Simulation summary

According to r2SCAN, Si on Ga's site near the interface of Si3N4 on the polar faces of GaN (4.0 Å into the GaN from interface 2, the N face, (000-1), of GaN against Si3N4, at a site bonded to 4 N) (remark: one site in one model; shallow levels aren't counted) has a charge state stable throughout the band gap of GaN of 1 e.
At the r2SCAN level, an N dangling bond (backed by three Ga) with S in place of the N near the interface of SiO2 on the polar faces of GaN (1.1 Å into the GaN from interface 2, the N face, (000-1), of GaN against SiO2) (remark: one site in one model; shallow levels aren't counted) shows a charge state stable throughout the band gap of GaN of 0.00 e.
At the r2SCAN level, Mg on Ga's site with added H near the interface of Al2O3 on GaN(0001) (3.5 Å from the Al2O3/Ga-face GaN(0001) interface (interface 1), on the GaN side) (remark: one site in one model; shallow levels aren't counted; its depth differs with its charge) shows a charge state stable throughout the band gap of GaN of 0.00 e.